Simulation summary

*CH3CH2CH2C → *CH3CH2CHC + *H over Ru(10-15) was studied in harmonic transition-state theory on optB88-vdW//rev-vdW-DF2 (remark: the same calculation in rev-vdW-DF2 missed its lab check on barriers), where its log10 of the forward rate coefficient in s⁻¹ at 200 °C equals 8.5, its log10 of the forward rate coefficient in s⁻¹ at 300 °C equals 9.3, its log10 of the forward rate coefficient in s⁻¹ at 400 °C equals 9.8 and its log10(k_rev/s⁻¹) at 300 °C, per site at unit coverages equals 5.2.
Within harmonic transition-state theory on r2SCAN+rVV10//rev-vdW-DF2, CO2* → CO* + O* on Al/Ni-terminated NiAl(110) (remark: the same calculation in rev-vdW-DF2 missed its lab check on barriers) is found to have a log10 of the forward rate coefficient in s⁻¹ at 200 °C of 5.9, a log10 of the forward rate coefficient in s⁻¹ at 300 °C of 7.2, a log10 of the forward rate coefficient in s⁻¹ at 400 °C of 8.2, a log10(k_rev/s⁻¹) at 300 °C, per site at unit coverages of 0.4 and a log₁₀ of the surface reaction probability per collision from the gas phase at 300 °C of -1.5.
Within harmonic transition-state theory on rev-vdW-DF2, the reaction Mo(NH)F2* → MoF2* + NH* on Mo/N-terminated β-Mo2N(001) (remark: this method missed its lab check on barriers) is found to have a log10 of the forward rate coefficient in s⁻¹ at 200 °C of 0.6, a log10 of the forward rate coefficient in s⁻¹ at 300 °C of 2.9, a log10 of the forward rate coefficient in s⁻¹ at 400 °C of 4.5 and a log10(k_rev/s⁻¹) at 300 °C, per site at unit coverages of 4.2.
*CH2C(O)O → *CHC(O)O + *H over Rh(211) was studied in harmonic transition-state theory on optB88-vdW//rev-vdW-DF2 (remark: the same calculation in rev-vdW-DF2 missed its lab check on barriers), where its log10 of the forward rate coefficient in s⁻¹ at 200 °C equals 5.3, its log10 of the forward rate coefficient in s⁻¹ at 300 °C equals 6.7, its log10 of the forward rate coefficient in s⁻¹ at 400 °C equals 7.7 and its log10(k_rev/s⁻¹) at 300 °C, per site at unit coverages equals 6.8.
the reaction MoO2I2* + Zn* → MoO2I* + ZnI* on Mo(110) was studied in harmonic transition-state theory on RPBE//rev-vdW-DF2 (remark: the barrier may be too low, as DFT didn't follow the whole path), where its log10(kf/s⁻¹) at 200 °C, per site at unit coverages equals 4.7, its log10(kf/s⁻¹) at 300 °C, per site at unit coverages equals 6.1 and its log10(kf/s⁻¹) at 400 °C, per site at unit coverages equals 7.1.
Within harmonic transition-state theory on rev-vdW-DF2, Sc(CH3C(CH2)CH3)Br2* → ScBr2* + CH3C(CH2)CH3* on the Al/Sc-terminated Al3Sc(111) surface (remark: this method missed its lab check on barriers) is found to have a log10 of the forward rate coefficient in s⁻¹ at 200 °C of 4.5, a log10 of the forward rate coefficient in s⁻¹ at 300 °C of 5.7, a log10 of the forward rate coefficient in s⁻¹ at 400 °C of 6.6 and a log10(k_rev/s⁻¹) at 300 °C, per site at unit coverages of 8.9.
*AlHF → *AlF + *H over W(110) was studied in harmonic transition-state theory on r2SCAN+rVV10//rev-vdW-DF2 (remark: the same calculation in rev-vdW-DF2 missed its lab check on barriers), where its log10 of the forward rate coefficient in s⁻¹ at 200 °C equals 12.9, its log10 of the forward rate coefficient in s⁻¹ at 300 °C equals 13.0, its log10 of the forward rate coefficient in s⁻¹ at 400 °C equals 13.0 and its log10(k_rev/s⁻¹) at 300 °C, per site at unit coverages equals 11.1.
Within harmonic transition-state theory on optB88-vdW//rev-vdW-DF2, SiN(CH3)2(ads) → N(CH3)2(ads) + Si(ads) on Si-terminated CoSi2(111) (remark: the same calculation in rev-vdW-DF2 missed its lab check on barriers; the saddle has no imaginary mode on a rigid slab) is found to have a log10 of the forward rate coefficient in s⁻¹ at 200 °C of 8.6, a log10 of the forward rate coefficient in s⁻¹ at 300 °C of 9.3, a log10 of the forward rate coefficient in s⁻¹ at 400 °C of 9.8 and a log10(k_rev/s⁻¹) at 300 °C, per site at unit coverages of 10.8.
Within harmonic transition-state theory on r2SCAN+rVV10//rev-vdW-DF2, SiH3SiH2SiH2* → SiH3SiH2* + SiH2* on Si-terminated NiSi2(111) (remark: the same calculation in rev-vdW-DF2 missed its lab check on barriers) is found to have a log10 of the forward rate coefficient in s⁻¹ at 200 °C of 4.7, a log10 of the forward rate coefficient in s⁻¹ at 300 °C of 6.0, a log10 of the forward rate coefficient in s⁻¹ at 400 °C of 7.0 and a log10(k_rev/s⁻¹) at 300 °C, per site at unit coverages of 3.2.
the elementary step CNH* → NH* + C* on Al3Ta(110) with Al termination was studied in harmonic transition-state theory on RPBE//rev-vdW-DF2, where its log10 of the forward rate coefficient in s⁻¹ at 200 °C equals 3.5, its log10 of the forward rate coefficient in s⁻¹ at 300 °C equals 5.1, its log10 of the forward rate coefficient in s⁻¹ at 400 °C equals 6.2 and its log10(k_rev/s⁻¹) at 300 °C, per site at unit coverages equals 1.4.
the reaction Ti(CH3CH(CH3)O)3(NH3)* → Ti(CH3CH(CH3)OH)(CH3CH(CH3)O)2(NH2)* on N/Ti-terminated TiN(100) was studied in harmonic transition-state theory on rev-vdW-DF2 (remark: this method missed its lab check on barriers), where its log10 of the forward rate coefficient in s⁻¹ at 200 °C equals 4.6, its log10 of the forward rate coefficient in s⁻¹ at 300 °C equals 6.0, its log10 of the forward rate coefficient in s⁻¹ at 400 °C equals 7.0 and its decadic logarithm of the backward rate coefficient in s⁻¹ at 300 °C equals 10.3.
the reaction NiCp(NO)* → Ni(Cp)* + NO* on Ni/Si-terminated NiSi(010) (axes b < a < c) was studied in harmonic transition-state theory on r2SCAN+rVV10//rev-vdW-DF2 (remark: the same calculation in rev-vdW-DF2 missed its lab check on barriers), where its log10 of the forward rate coefficient in s⁻¹ at 200 °C equals 10.0, its log10 of the forward rate coefficient in s⁻¹ at 300 °C equals 10.5, its log10 of the forward rate coefficient in s⁻¹ at 400 °C equals 10.8, its log10(k_rev/s⁻¹) at 300 °C, per site at unit coverages equals 3.6 and its log₁₀ of the surface reaction probability per collision from the gas phase at 300 °C equals 0.0.
Within harmonic transition-state theory on RPBE//rev-vdW-DF2, the reaction TiCl2* → TiCl* + Cl* on Si-terminated C49-TiSi2(021) (axes a < c < b) is found to have a log10 of the forward rate coefficient in s⁻¹ at 200 °C of 12.5, a log10 of the forward rate coefficient in s⁻¹ at 300 °C of 12.6, a log10 of the forward rate coefficient in s⁻¹ at 400 °C of 12.6 and a log10(k_rev/s⁻¹) at 300 °C, per site at unit coverages of 9.6.
the surface reaction cyclo[CH2CH2CHCHCH](ads) → CpH(ads) + H(ads) on TaSi2(10-12) with Si termination was studied in harmonic transition-state theory on rev-vdW-DF2 (remark: this method missed its lab check on barriers), where its log10 of the forward rate coefficient in s⁻¹ at 200 °C equals 4.0, its log10 of the forward rate coefficient in s⁻¹ at 300 °C equals 5.7, its log10 of the forward rate coefficient in s⁻¹ at 400 °C equals 6.9 and its log10(k_rev/s⁻¹) at 300 °C, per site at unit coverages equals 6.9.
the elementary step CH3C(CH3)O* → CH3CCH3* + O* on the Al-terminated (110) surface of γ-TiAl was studied in harmonic transition-state theory on RPBE//rev-vdW-DF2, where its log10 of the forward rate coefficient in s⁻¹ at 200 °C equals 12.5, its log10 of the forward rate coefficient in s⁻¹ at 300 °C equals 12.7, its log10 of the forward rate coefficient in s⁻¹ at 400 °C equals 12.8 and its log₁₀ of the surface reaction probability per collision from the gas phase at 300 °C equals -3.6.
the formation of MoOCl2* and OH* from MoO(OH)Cl2* on (10-11)-oriented hexagonal MoSi2 with a terminating Si layer was studied in harmonic transition-state theory on RPBE//rev-vdW-DF2, where its log10 of the forward rate coefficient in s⁻¹ at 200 °C equals 9.7, its log10 of the forward rate coefficient in s⁻¹ at 300 °C equals 10.3, its log10 of the forward rate coefficient in s⁻¹ at 400 °C equals 10.7 and its log10(k_rev/s⁻¹) at 300 °C, per site at unit coverages equals 3.3.
Within harmonic transition-state theory on RPBE//rev-vdW-DF2, CCCH2O* + O* → CCCHO* + OH* on Cu(111) is found to have a log10(kf/s⁻¹) at 200 °C, per site at unit coverages of 5.5, a log10(kf/s⁻¹) at 300 °C, per site at unit coverages of 6.8, a log10(kf/s⁻¹) at 400 °C, per site at unit coverages of 7.7 and a log10(k_rev/s⁻¹) at 300 °C, per site at unit coverages of 0.9.
the reaction of adsorbed RuF2 with adsorbed H to form adsorbed RuF and adsorbed HF on the (110) surface of CsCl-structured RuSi terminated by both Ru and Si was studied in harmonic transition-state theory on r2SCAN+rVV10//rev-vdW-DF2 (remark: the same calculation in rev-vdW-DF2 missed its lab check on barriers), where its log10(kf/s⁻¹) at 200 °C, per site at unit coverages equals 3.6, its log10(kf/s⁻¹) at 300 °C, per site at unit coverages equals 5.3, its log10(kf/s⁻¹) at 400 °C, per site at unit coverages equals 6.5 and its log10(k_rev/s⁻¹) at 300 °C, per site at unit coverages equals 6.0.
Within harmonic transition-state theory on optB88-vdW//rev-vdW-DF2, the reaction AlH(acac)* → Al(acac)* + H* on Al/Ir-terminated IrAl(110) (acac: acetylacetonate) (remark: the same calculation in rev-vdW-DF2 missed its lab check on barriers; a bond is so stretched that an adsorbate may be little more than its pieces) is found to have a log10 of the forward rate coefficient in s⁻¹ at 200 °C of 11.6, a log10 of the forward rate coefficient in s⁻¹ at 300 °C of 11.9 and a log10 of the forward rate coefficient in s⁻¹ at 400 °C of 12.1.
Within harmonic transition-state theory on r2SCAN+rVV10//rev-vdW-DF2, the reaction SiHCl* → SiCl* + H* on Si-terminated NbSi2(10-12) (remark: the same calculation in rev-vdW-DF2 missed its lab check on barriers) is found to have a log10 of the forward rate coefficient in s⁻¹ at 200 °C of 12.9, a log10 of the forward rate coefficient in s⁻¹ at 300 °C of 13.0, a log10 of the forward rate coefficient in s⁻¹ at 400 °C of 13.0 and a log10(k_rev/s⁻¹) at 300 °C, per site at unit coverages of 8.7.
Within harmonic transition-state theory on r2SCAN+rVV10//rev-vdW-DF2, HN(CH3)2(ads) → N(CH3)2(ads) + H(ads) on Si-terminated tetragonal WSi2(112) (remark: the same calculation in rev-vdW-DF2 missed its lab check on barriers) is found to have a log10 of the forward rate coefficient in s⁻¹ at 200 °C of 3.5, a log10 of the forward rate coefficient in s⁻¹ at 300 °C of 5.2, a log10 of the forward rate coefficient in s⁻¹ at 400 °C of 6.3, a log10(k_rev/s⁻¹) at 300 °C, per site at unit coverages of -0.8 and a log₁₀ of the surface reaction probability per collision from the gas phase at 300 °C of 0.0.
Within harmonic transition-state theory on r2SCAN+rVV10//rev-vdW-DF2, the CCHCHCC* fragmentation step giving CHCC* + CHC* on a CoAl(110) slab with an Al/Co mixed termination (remark: the same calculation in rev-vdW-DF2 missed its lab check on barriers; the slab's lower magnetic state isn't used) is found to have a log10 of the forward rate coefficient in s⁻¹ at 200 °C of -3.0, a log10 of the forward rate coefficient in s⁻¹ at 300 °C of -0.2, a log10 of the forward rate coefficient in s⁻¹ at 400 °C of 1.7 and a log10(k_rev/s⁻¹) at 300 °C, per site at unit coverages of 7.1.
Within harmonic transition-state theory on RPBE//rev-vdW-DF2, CH3NCH2* -> CH2NCH2* + H* on δ-Ni2Si(100) with Ni termination, in the b < a < c setting is found to have a log10 of the forward rate coefficient in s⁻¹ at 200 °C of 3.3, a log10 of the forward rate coefficient in s⁻¹ at 300 °C of 4.8, a log10 of the forward rate coefficient in s⁻¹ at 400 °C of 5.8, a log10(k_rev/s⁻¹) at 300 °C, per site at unit coverages of 9.8 and a log₁₀ of the surface reaction probability per collision from the gas phase at 300 °C of -5.3.
Within harmonic transition-state theory on optB88-vdW//rev-vdW-DF2, the CH2CCC* fragmentation step giving CH2C* + C2* on a CoSi(100) slab with an Co/Si mixed termination (remark: the same calculation in rev-vdW-DF2 missed its lab check on barriers) is found to have a log10 of the forward rate coefficient in s⁻¹ at 200 °C of 0.6, a log10 of the forward rate coefficient in s⁻¹ at 300 °C of 2.8, a log10 of the forward rate coefficient in s⁻¹ at 400 °C of 4.4 and a log10(k_rev/s⁻¹) at 300 °C, per site at unit coverages of 8.0.
Within harmonic transition-state theory on RPBE//rev-vdW-DF2, *SiH(CH3)3 → *Si(CH3)3 + *H over Ir(111) (remark: the path may rise further; it probably has a faster way to split; only an estimate, as no saddle converged; the reactant is unbound in this method, so this means little) is found to have a log10 of the forward rate coefficient in s⁻¹ at 200 °C of 11.1, a log10 of the forward rate coefficient in s⁻¹ at 300 °C of 11.3 and a log10 of the forward rate coefficient in s⁻¹ at 400 °C of 11.5.
the reaction Zn(C2H5)(dmap)* → Zn(dmap)* + C2H5* on Ni(111) (dmap: 1-dimethylamino-2-propoxide) was studied in harmonic transition-state theory on RPBE//rev-vdW-DF2, where its log10 of the forward rate coefficient in s⁻¹ at 200 °C equals 6.6, its log10 of the forward rate coefficient in s⁻¹ at 300 °C equals 7.6, its log10 of the forward rate coefficient in s⁻¹ at 400 °C equals 8.3, its log10(k_rev/s⁻¹) at 300 °C, per site at unit coverages equals 7.6 and its log₁₀ of the surface reaction probability per collision from the gas phase at 300 °C equals -9.1.
the reaction RuO2* → RuO* + O* on Al-terminated RuAl(100) was studied in harmonic transition-state theory on rev-vdW-DF2 (remark: this method missed its lab check on barriers; an earlier saddle may be higher; only an estimate, as no saddle converged), where its log10 of the forward rate coefficient in s⁻¹ at 200 °C equals 6.6, its log10 of the forward rate coefficient in s⁻¹ at 300 °C equals 7.6, its log10 of the forward rate coefficient in s⁻¹ at 400 °C equals 8.3, its log10(k_rev/s⁻¹) at 300 °C, per site at unit coverages equals 8.0 and its log₁₀ of the surface reaction probability per collision from the gas phase at 300 °C equals 0.0.